{"formula": "aqueous [Co(C2H2O2S)(H2O)4]", "case": "octahedral, quartet, ligand bound by 1 carboxyl O and 1 thiol S; ligand, in any protonation state: thioglycolate", "xc": "B3LYP-D4/C-PCM with no outer waters", "bond length from Co to the ligand's carboxyl O [Å]": 2.087, "bond length from Co to the ligand's thiol S [Å]": 2.323, "shortest bond length from Co to water [Å]": 2.187, "longest bond length from Co to water [Å]": 2.234}
{"formula": "[Co(C2H4NO2)(OH)(H2O)3](aq)", "case": "octahedral, quartet, ligand bound by 1 amine N and 1 carboxyl O; ligand, in any protonation state: glycinate", "xc": "B3LYP-D4/C-PCM with no outer waters", "bond length from Co to the ligand's carboxyl O [Å]": 2.108, "bond length from Co to the ligand's amine N [Å]": 2.157, "bond length from Co to hydroxide [Å]": 1.957, "shortest bond length from Co to water [Å]": 2.226, "longest bond length from Co to water [Å]": 2.248}
{"formula": "[Co(C4H4O4)(H2O)5](aq)", "case": "octahedral, quartet, ligand bound by 1 carboxyl O; ligand, in any protonation state: succinate", "xc": "B3LYP-D4/C-PCM with no outer waters", "bond length from Co to the ligand's carboxyl O [Å]": 2.056, "shortest bond length from Co to water [Å]": 2.123, "longest bond length from Co to water [Å]": 2.150}